Calculated properties

Crystal & Symmetry & Method & Remark & Bulk modulus B$_{0}$ [GPa] & measured \\
\hline
BeZnCuGaSe4 & I-4 & PET-OMAD-S (machine-learned potential) & - & 68 & - \\
monoclinic BaCa$_{3}$Au$_{2}$O$_{4}$Cl$_{2}$ & Pm & DFT (PBEsol) & - & 56 & - \\
monoclinic Cs$_{2}$Tl$_{3}$Cl$_{5}$ & C2/m & MACE-MPA-0 (machine-learned potential) & - & 14 & - \\
rhombohedral Ti$_{3}$CrCuTe$_{8}$ & R3m & SevenNet-l3i5 (machine-learned potential) & - & 36 & - \\
trigonal Co$_{2}$NiCu & P3m1 & EAM (force field) & - & 157 & - \\
Co3NiSiGe & Pmn21 & MACE-MPA-0 (machine-learned potential) & - & 205 & - \\
trigonal BaTaRhO$_{6}$ & P312 & SevenNet-0+D3(BJ) (machine-learned potential) & - & 81 & - \\
cubic PdTl$_{2}$Cl$_{6}$ & Fm-3m & MACE-MPA-0 (machine-learned potential) & - & 15 & - \\
Sr2Ca6Ir & Fm-3m & DFT (PBEsol) & - & 17 & - \\
triclinic HfTi$_{3}$CN$_{2}$ & P1 & PET-OMAD-S (machine-learned potential) & - & 198 & - \\
Hf3Pb & P63/mmc & SevenNet-0 (machine-learned potential) & doubtful: the cell is unstable against strain in DFT & 107 & - \\
orthorhombic HgZnS$_{2}$ & Pmn2$_{1}$ & Stillinger-Weber (force field) & - & 74 & - \\
monoclinic Y$_{2}$Pd$_{5}$PtSi & Cm & PET-MAD-S 1.6 (machine-learned potential) & - & 139 & - \\
Cs2CaZn2S4 & C2/m & HSE06 hybrid DFT & - & 30 & - \\
triclinic AsO & P-1 & rVV10 & - & 40 & - \\
ZrNi2Sn & P63/mmc & MACE-MPA-0 (machine-learned potential) & - & 162 & - \\
monoclinic BeZn$_{2}$Te$_{2}$Se & Cm & PET-OMAD-S+D3(BJ) (machine-learned potential) & - & 61 & - \\
monoclinic Y$_{3}$ScGeBiTe$_{2}$ & Pm & PET-MAD-S 1.6 (machine-learned potential) & - & 55 & - \\
ScInS2 & P63/mmc & PET-OMat-S (machine-learned potential) & - & 48 & - \\
tetragonal RuPtNi$_{2}$Al$_{2}$ & P4mm & PET-OMat-S (machine-learned potential) & - & 189 & - \\
orthorhombic IrRhSn & Pnma & DFT (PBEsol) & - & 227 & - \\
BaAuAgGe2 & I-4m2 & DFT (PBEsol) & - & 72 & - \\
monoclinic Li$_{6}$Ac$_{2}$As$_{3}$P & Cm & HSE06 hybrid DFT & - & 53 & - \\
rhombohedral AgAl$_{6}$ & R-3m & EAM (force field) & - & 85 & - \\
trigonal HfZrO & P3m1 & r2SCAN meta-GGA & - & 180 & - \\
wurtzite SiC & - & GFN1-xTB (tight binding) & - & 203 & SiC (cubic, F-43m): bulk modulus = 210 GPa (293 K, polycrystal average from single-crystal data) \\
hexagonal Mg$_{2}$CuAl & P6$_{3}$/mmc & EAM (force field) & - & 60 & - \\
Gd2S3-type Sc2O3 & Pnma & r2SCAN meta-GGA & - & 181 & Sc2O3 (Ia-3): bulk modulus = 154 GPa \\
orthorhombic Ra$_{4}$TeSH$_{4}$ & Cmmm & r2SCAN meta-GGA & - & 32 & - \\
trigonal SrSn$_{2}$Se$_{3}$ & P-3m1 & DFT (PBEsol) & - & 52 & - \\
Y3CTe & Cmcm & DFT (PBEsol) & - & 80 & - \\
Pt7AlGe2 & I4/mmm & MACE-MPA-0 (machine-learned potential) & - & 196 & - \\